Simulation summary

TM run on CaBi2O6 (P-31m), -1% biaxial strain in the (10-10) plane finished: hole effective mass (harmonic mean over directions) = 3.645 mₑ
r2SCAN+D3(BJ) run on Bi2Sb2Se3Te3 (R-3m, rhombohedral), R-3m order with 20% unlike pairs (remark: doubtful: the gap is so narrow that the bands may be inverted) finished: hole effective mass (harmonic mean over directions) = 0.257 mₑ
HSE06 hybrid DFT run on La3YLu2O9 (P3m1, trigonal) (remark: doubtful) finished: hole effective mass (harmonic mean over directions) = 1.791 mₑ
AM05 run on Na2Pt3O4 (Immm, orthorhombic) finished: hole effective mass (harmonic mean over directions) = 0.433 mₑ
SCAN run on SnSi2O6 (C222) finished: hole effective mass (harmonic mean over directions) = 1.950 mₑ
DFT (PBEsol) run on rhombohedral UCdO4 finished: hole effective mass (harmonic mean over directions) = 1.302 mₑ
r2SCAN meta-GGA run on Zn2SiO4-V finished: hole effective mass (harmonic mean over directions) = 1.238 mₑ
DFT-LDA run on Hf2PtSe6 (R-3) finished: hole effective mass (harmonic mean over directions) = 0.336 mₑ
rVV10 run on C18H14O2S2 (P-1, triclinic) (remark: doubtful) finished: hole effective mass (harmonic mean over directions) = 1.478 mₑ
r2SCAN meta-GGA run on Ca2SeF2 (P-3m1) (remark: doubtful) finished: hole effective mass (harmonic mean over directions) = 0.901 mₑ
HSE06+D3(BJ) run on C2H18ZnN2O12S2 (P-1, triclinic), at 1 GPa (remark: doubtful) finished: hole effective mass (harmonic mean over directions) = 4.693 mₑ
DFT (PBEsol) run on GaAl7Sb2As6 (Pm, monoclinic) finished: hole effective mass (harmonic mean over directions) = 0.203 mₑ
r2SCAN+SOC run on LiLu2NbO6 (P21/c, monoclinic) (remark: doubtful) finished: hole effective mass (harmonic mean over directions) = 2.995 mₑ
rev-vdW-DF2 run on CN6O (Pnma, orthorhombic), +0.75% biaxial strain in the (001) plane (remark: doubtful) finished: hole effective mass (harmonic mean over directions) = 3.500 mₑ
r2SCAN+D3(BJ) run on C5N4 (R3c, rhombohedral), +3% biaxial strain in the (11-20) plane, other dimensions held (remark: doubtful) finished: hole effective mass (harmonic mean over directions) = 2.953 mₑ
DFT (PBEsol) run on RbK2Cu3P2 (R-3m, rhombohedral) finished: hole effective mass (harmonic mean over directions) = 0.742 mₑ
r2SCAN meta-GGA run on PbHfSiO5 (C2/c, monoclinic), on the lattice of CaHfSiO5 finished: hole effective mass (harmonic mean over directions) = 1.071 mₑ
GAM run on C6Cl4O2 (P21/c), -1.5% biaxial strain in the (001) plane (remark: doubtful) finished: hole effective mass (harmonic mean over directions) = 2.935 mₑ
MVS run on POBr3 (Pmn21, orthorhombic) (remark: doubtful) finished: hole effective mass (harmonic mean over directions) = 2.420 mₑ
DFT-LDA run on Cd3Mg2Te5 (R3m, rhombohedral) finished: hole effective mass (harmonic mean over directions) = 0.220 mₑ
r2SCAN meta-GGA run on Ga2Si2S7 (C2/m, monoclinic) (remark: doubtful) finished: hole effective mass (harmonic mean over directions) = 1.626 mₑ
r2SCAN meta-GGA run on Pb5Se4Te (P-3m1, trigonal) finished: hole effective mass (harmonic mean over directions) = 0.645 mₑ
DFT-LDA run on CO2 phase I, at 6 GPa finished: hole effective mass (harmonic mean over directions) = 3.144 mₑ
r2SCAN meta-GGA run on Sr2CoN2O8 (C2/m) finished: hole effective mass (harmonic mean over directions) = 1.473 mₑ, maximum local spin moment = 2.633 μ_B